Within r²SCAN+rVV10, GaSe2 (space group P-1, #2) (at 300 K) is found to have a lattice thermal conductivity of 4.0 W/(m K), an isotopically pure lattice thermal conductivity of 4.1 W/(m K), a lattice thermal conductivity in 100 nm grains of 3.0 W/(m K), a lattice thermal diffusivity of 2.6 mm²/s, an isochoric heat capacity of 1.53 MJ/(m³ K) and a heat capacity weighted anharmonic linewidth percent of frequency of 1.5.